Simulation summary

[r2SCAN+rVV10] KSbS2 (P21/c): K_0 = 21 GPa
[HSE] CaPtO3 (Cmcm): κ_ph(300 K) along a from HSE06 Boltzmann transport calculations = 47.26 W m-1 K-1, phononic thermal conductivity κ_ph parallel to the crystallographic b axis at room temperature from the BTE at the HSE06 level = 11.49 W m-1 K-1, BTE-predicted c-direction phonon thermal conductivity κ_ph at room temperature in HSE06 = 22.57 W m-1 K-1, HSE06 BTE mean free path Λ_50 at 50% thermal conductivity accumulation at room temperature = 47.3 nm, mean lattice contribution to the thermal conductivity at room temperature with all elements monoisotopic (Boltzmann equation, HSE06) = 27.51 W m-1 K-1, 4-phonon scattering normalised by total scattering for heat-transporting modes at room temperature (phonon Boltzmann equation, HSE06 hybrid DFT) = 5.1 %
[r²SCAN] Dy2Hg3 (P21/m), (20-1)-oriented surface: electron work function = 3.02 eV
[r²SCAN] AlB2-type CaGa2: mean atomic volume = 22.8 Å³/atom
[PBEsol, harmonic] IrIn2 (Fddd): PBEsol frequency of the lowest zone-center optical mode (imaginary given as negative) = 22 cm-1, GGA-PBEsol frequency of the top Gamma-point phonon excluding the LO shift = 218 cm-1, lowest cell-doubling zone-boundary phonon frequency from PBEsol (imaginary frequencies given as negative) = 25 cm-1, most negative imaginary-mode wavenumber calculated with the PBEsol functional (0 if none) = 0 cm-1, upper edge of the PBEsol phonon spectrum = 218 cm-1, centroid of the PBEsol phonon density of states = 111 cm-1
[r2SCAN+U] TlCrTeO6 (P-31c): ΔH_f = -1.48 eV per atom
[HSE] Al4GeO8 (C2/m): theoretical direct gap E_g^dir = 6.05 eV, volumetric mass density = 4.00 g/cm3, ΔE vs. competing phases = 13 meV atom⁻¹; vs experiment: Al4GeO8 (phase not stated): density 3.63 g/cm³
[r2SCAN+rVV10] Li3Ir2In3 (R3m): ΔH_f = -0.37 eV per atom
[r2SCAN+rVV10] Cs4P2Se9 (C2/c): ΔH_f = -0.84 eV per atom
[r²SCAN] Lu3NiGa5 (P-62m), (11-21)-oriented surface, non-spin-polarized: γ_surf = 1.39 J m⁻²
[r2SCAN0] spinel ZnGa2O4 (Fd-3m): mean atomic volume = 10.1 Å³/atom
[Boltzmann equation in the hybrid HSE06] perovskite scandium chromite, temperature: 300 (remark: without scattering by spins): mean phonon thermal conductivity at room temperature from Boltzmann transport with the HSE06 hybrid functional = 5.69 W m-1 K-1, lowest directional lattice thermal conductivity at room temperature from the Boltzmann transport equation with HSE06 = 5.10 W m-1 K-1, ratio of largest to smallest principal lattice thermal conductivity at room temperature from the phonon Boltzmann equation at the HSE06 level = 1.29
[r2SCAN+DMFT at 600 K with a fixed double counting, paramagnetic, with an assumed rate for phonons] Heusler Ni2MnSn (Fm-3m): ρ(T = 600 K) calculated within DMFT = 84 μΩ-cm
[HSE] Ag2SiS3 (P21/c): theoretical direct gap E_g^dir = 2.69 eV, volumetric mass density = 4.25 g/cm3, ΔE vs. competing phases = -1 meV atom⁻¹; vs experiment: density 4.3988 g/cm³ (monoclinic, calculated from X-ray cell)
[r2SCAN+rVV10] MgCdZn2Te4 (I-4): volumetric mass density = 5.22 g/cm3, ΔE vs. competing phases = 10 meV atom⁻¹, E_coh = 2.71 eV per atom
[r²SCAN] scandium pyrogermanate (P-1): theoretical E_g = 4.13 eV